Computed values

With r2SCAN meta-GGA, we obtain for the (331) surface of LiPt2Be in Fm-3m a surface energy per unit area of 1.9 J m⁻².

Calculations on LiGdMgN2 in No. 156 with r2SCAN meta-GGA yield a ΔHf of -1.2 eV atom⁻¹.